Simulation summary

Calculations on Mg substituting for Au in CuPd6AuSn4 in P-3m1 (1 in 4) with BEEF-vdW (remark: doubtful: it includes the strain energy of another functional's geometry) yield a substitution energy of -1.1 eV.

Calculations on Nb substituting for Sc in Sc2PdCu2 in P4/mbm (1 in 12) with HSE06 yield a substitution energy of 1.5 eV.

Calculations on a Si substitutional on In (next to 12 Cu, 3 In and 1 Mg) in trigonal MgCu8In3 in P3m1, no. 156 (1 in every 9 substituted) with r2SCAN yield a substitution energy of 0.9 eV.

Calculations on an In substitutional on Mg in tetragonal SrMg2PtGe in I4mm, no. 107 (1 in every 10 substituted) with optPBE-vdW (remark: doubtful: it includes the strain energy of another functional's geometry) yield a substitution energy of 0.0 eV.

With LDA, we obtain for a Pb substitutional on Sn in cubic Nb6IrSn in Pm-3, no. 200 (1 in every 4 substituted) (remark: doubtful: it includes the strain energy of another functional's geometry) a substitution energy of 1.2 eV.

With OFR2, we obtain for a Hg substitutional on Ga (site 1 of 3) in trigonal InGa3Te3Se in P3m1, no. 156 (1 in every 12 substituted) (remark: doubtful: it includes the strain energy of another functional's geometry) a substitution energy of 1.1 eV.

Calculations on Ba substituting for Cs in CsMg2Zn2As3 in P-4m2 (1 in 4) with AM05 (remark: doubtful: it includes the strain energy of another functional's geometry) yield a substitution energy of -0.3 eV.

Calculations on an In substitutional on Mg in trigonal MgLaCuP2 in P3m1, no. 156 (1 in every 6 substituted) with PBEsol yield a substitution energy of 1.5 eV.

Calculations on a Sb substitutional on W in hexagonal WAl5 in P6322, no. 182 (1 in every 8 substituted) with r2SCAN+SOC yield a substitution energy of 4.2 eV.

Calculations on Se substituting for N (2-fold site) in CaN6 in Fddd (1 in 36) with r2SCAN+rVV10 yield a substitution energy of 3.6 eV.

Calculations on a Ge substitutional on Sn (next to 3 Se and 3 Te) in monoclinic Pb5Sn2Se2Te5 in Cm, no. 8 (1 in every 6 substituted) with optB88-vdW (remark: doubtful: it includes the strain energy of another functional's geometry) yield a substitution energy of 0.7 eV.

With mBEEF, we obtain for a Cd substitutional on Al (next to 1 As and 3 P) in orthorhombic Al6P5As in C222, no. 21 (1 in every 24 substituted) (remark: doubtful: it includes the strain energy of another functional's geometry) a substitution energy of 2.5 eV.